Task: estimate the HSE06 result for ottemannite Sn2S3 (Pnma) (carriers: electrons).
Answer: HSE06 conduction-band effective mass in the light-mass direction 0.44 mₑ, HSE06 conduction-band effective mass in the heavy-mass direction 1.97 mₑ, density of states effective mass for electrons mde with the HSE06 hybrid functional 2.38 mₑ, assured DOS mass md* for electrons from HSE06 1.60 mₑ, electron complexity factor (HSE06) 7.5 and assured HSE06 conduction-band complexity factor 3.8

Q: What does HSE06 give for InAs7Se12 (#26) (carriers: electrons)?
A: The HSE06 conduction-band effective mass in the light-mass direction is 0.15 mₑ, the HSE06 conduction-band effective mass in the heavy-mass direction is 3.76 mₑ, the assured DOS mass md* for electrons from HSE06 is 1.13 mₑ, the electron complexity factor (HSE06) is 5.4, the assured HSE06 conduction-band complexity factor is 5.4 and the min[E_CB2(k) − E_CB1(k)] for k near the CBM (HSE06) is 0.00 eV.

Task: estimate the HSE06 result for As2Se3 (arsenic triselenide) (#5) (carriers: electrons).
Answer: HSE06 conduction-band effective mass in the light-mass direction 0.22 mₑ, HSE06 conduction-band effective mass in the heavy-mass direction 3.29 mₑ, assured DOS mass md* for electrons from HSE06 0.77 mₑ, electron complexity factor (HSE06) 1.9, assured HSE06 conduction-band complexity factor 1.9 and min[E_CB2(k) − E_CB1(k)] for k near the CBM (HSE06) 0.84 eV